Calculated properties

Q: What does DFT-PBEsol give for the Br_Se defect in a sheet of NbSSe (25% Br doping)?
A: The density of states within about 0.4 eV of the Fermi energy is 0.531 states/eV per atom.

Task: estimate the MACE-MPA-0 (machine-learned potential) result for a free-standing 2D crystal of Y3BiO4Cl4 (remark: doubtful: the cell and its end members may not have kept one structure).
Answer: E_mix (reference: BiOCl and YOCl sheets of the same type) 2.583 meV atom⁻¹